DFT results

With r2SCAN+rVV10, we obtain for amorphous Si₀.₄₈Y₀.₃₆Al₀.₁₆O₁.₇₄ (remark: a learned potential made the glass) a mass per unit volume of 3.622 g/cm3, an elastic modulus of 103 GPa, an average number of nearest neighbors per cation of 5.02, a mean nearest-neighbour bond distance of 1.982 Å and an E_form of -3.34 eV per atom.

With r2SCAN meta-GGA, we obtain for amorphous Ni₀.₆₁Ta₀.₂₁P₀.₁₈ (remark: a learned potential made the glass) a mass per unit volume of 10.78 g/cm3, a mean coordination of 11.8, a mean nearest-neighbour bond distance of 2.563 Å and an E_form of -0.362 eV per atom.